Computed values

With DFT-PBEsol, we obtain for Ga3AlAs3P [Amm2, No. 38] a volume of 22.1 A^3/atom.
Calculations on yttrium aluminum nitride (Y2AlN3) [R3, No. 146] with DFT-PBEsol (remark: doubtful) yield a directional harmonic mean hole mass ⟨1/m_h*⟩⁻¹ of 0.887 m_e.
Calculations on Ge5STe4 [Cm] (+1.2% biaxial strain in the (001) plane) with PET-OMAD-S (machine-learned potential) yield a volume of 25.3 A^3/atom.
With MACE-MPA-0 (machine-learned potential), we obtain for HfMoCN [P3m1, No. 156] ([11-20]–[0001] shear strain: +2.25%) (remark: doubtful: it relaxed to a cell whose proportions differ from the given one's by over 8%) a strain energy per atom of 1.879 meV per atom and a shear stress of 2.443 GPa.
With DFT-PBEsol, we obtain for Mg3Zn3SSe5 [P3m1] a directional harmonic mean hole mass ⟨1/m_h*⟩⁻¹ of 0.429 m_e.
With DFT-PBEsol, we obtain for tantalum oxide (Ta2O5) [Cmmm, No. 65] (-2% isotropic strain within the (100) plane) (remark: doubtful) a m_e* of 0.39 m_e.
Calculations on BaSnP2O8 [P-3m1, No. 164] with HSE06@PBE yield a computed E_g^dir of 5.674 eV. Experimentally, BaSnP2O8 (C2/m) has an optical gap of 3.65 eV (UV absorption edge, UV-Vis absorption).
With vdW-DF-C09, we obtain for Li3Bi [P63/mmc] (+2.4% uniaxial strain along [11-20]) (remark: without LO-TO splitting) a highest-frequency Γ mode without LO–TO splitting of 408 1/cm.
Calculations on Ta2WCo9 [R3m] (+1.5% uniaxial strain along [0001]) with DFT-PBEsol yield a strain averaged over the two transverse directions of -0.338 %.
Calculations on niobium vanadium oxide (NbVO4) [Cmmm, No. 65] (+2.25% isotropic strain within the (001) plane) with DFT-PBE (remark: not the ground state; doubtful) yield an average DOS within approximately ±0.4 eV of the Fermi level of 0.674 states/eV per atom.
Calculations on Mg2PI [P3m1, No. 156] with DFT-PBE yield a lowest ω_opt(Γ) (< 0 if imaginary) of 63.31 1/cm, an average ε_∞ of 6.517, an isotropically averaged refractive index n(λ → ∞) of 2.553 and a birefringence (n_e − n_o) of -0.055.
With LDA+U, we obtain for a sheet of manganese cadmium chloride (MnCdCl4) a magnetization M of 0.83 μB per atom.
Calculations on CaSnNP [R3m, No. 160] with PET-OMAD-S (machine-learned potential) yield an elastic constant C11 of 68.08 GPa, an elastic constant C12 of 146.1 GPa, an elastic constant C13 of 55.86 GPa, an elastic constant C33 of 148.7 GPa and an elastic constant C44 of 36.60 GPa.
With optB88-vdW, we obtain for iron selenide (FeSe) [P4/nmm, No. 129] (uniaxial strain ε = +3% along [110]) (remark: doubtful) a lowest ω_opt(Γ) (< 0 if imaginary) of 143.7 1/cm.
With DFT-r2SCAN, we obtain for GaAlAsP [Cm, No. 8] (uniaxial strain ε = +3% along [100]) a largest Ga–ligand distance in the first coordination shell of 2.464 Å and a strain averaged over the two transverse directions of -0.663 %.
With revPBE, we obtain for AgCo [R-3m] a magnetization M of 0.86 μB per atom.